First-principles data

ordered WTe1.75S0.25 (space group No. 6) / HSE06+D3(BJ) / computed band gap: 0.00 eV
Pd3In (space group No. 221), biaxial ε_∥ = +2.4%, (110) plane / HSE06 / computed band gap: 0.00 eV
V2MoCrN4 (space group No. 187) / AM05 / computed band gap: 0.00 eV
sodium iodate (space group No. 221) / TASK / computed band gap: 0.00 eV
RhCo5Ni4 (space group No. 156), biaxial ε_∥ = -1.5%, (0001) plane / r2SCAN / computed band gap: 0.00 eV
barium cuprate (space group No. 65), ε_[010] = +1.6%, uniaxial / WC / computed band gap: 0.00 eV
CsFeI2Br (space group No. 12), parallel spin configuration / HSE06 / computed band gap: 2.60 eV
C14H8ClNO2 (space group P212121), at 1.5 GPa / DSH / computed band gap: 3.79 eV
YHfPt2 (space group No. 123) / SCAN+rVV10 / computed band gap: 0.00 eV
TaMo15 (space group No. 221), biaxial ε_∥ = +0.5%, (001) plane / HSE12 / computed band gap: 0.00 eV
ordered Ta0.5Nb0.5Mo (space group No. 47), biaxial ε_∥ = -3%, (010) plane / HSE06 / computed band gap: 0.00 eV
Ca2Au2Ga3Al (space group Cm), at 4 GPa / optB86b-vdW / computed band gap: 0.00 eV
MoTeSe (space group No. 31) / SCAN+rVV10 / computed band gap: 0.00 eV
GaAl4As4Sb (space group No. 44), biaxial ε_∥ = +0.75%, (001) plane / HSE06 / computed band gap: 1.63 eV
zinc-blende niobium nitride, at p = 1.5 GPa / WC / computed band gap: 0.00 eV [expt.: NbN (phase not stated) at ambient pressure: band gap 0 eV (a metal, no gap)]
C30H10F6N2O4S2 (space group No. 14) / rSCAN / computed band gap: 0.85 eV
Pt3Al (space group No. 65) / HSE03 / computed band gap: 0.00 eV
Ag5Sn2 (space group No. 123) / WC / computed band gap: 0.00 eV
NaAlS2 (space group No. 166), at the lattice parameters of AgAlS2 / HSE06 / computed band gap: 2.63 eV
Mg7MnO8 (space group No. 123), ε_[110] = +1%, uniaxial / HSE06 / computed band gap: 2.35 eV
RuCo2Ir2ZnGa2 (space group No. 99) / PBEsol+DMFT / computed band gap: 0.00 eV
ordered HgS0.5Te0.5 (space group No. 26), at the lattice parameters of Pb2STe / PBE0-1/3 / computed band gap: 1.57 eV
Hf2FeSi (space group No. 59) / PBEsol+DMFT / computed band gap: 0.00 eV
Cu3AuSn6 (space group R-3m) / HISS / computed band gap: 0.00 eV
Mn4HgO5 (space group No. 87), treated as non-magnetic / AM05 / computed band gap: 0.00 eV
ordered Sr0.5Ca0.5Se2 (space group No. 123) / HSE06 / computed band gap: 0.00 eV
Pb4Sn3S2Te5 (space group No. 8) / HSE06 / computed band gap: 0.43 eV
ZrTi2Se6 (space group No. 12), biaxial ε_∥ = -2%, (001) plane / HSE06+D3(BJ) / computed band gap: 0.00 eV
Li2Si3O7 (space group Pbcm), +0.8% uniaxial strain along [100] / LDA / computed band gap: 5.33 eV
L10 CoNi (space group No. 123), relaxed from Cmmm / LAK / computed band gap: 0.00 eV
ordered SnS1.5Te0.5 (space group No. 156), ε_[1-100] = -1.5%, uniaxial / SCAN / computed band gap: 0.00 eV
CrCo3S4 (space group No. 215), +2% (001) biaxial strain, out-of-plane dimension fixed / v2-sregTM / computed band gap: 0.00 eV